* BiSb₇ (space group Pm, no. 6): r2SCAN+rVV10 resistivity times mean free path along worst axis 150 ×10⁻¹⁶ Ω m²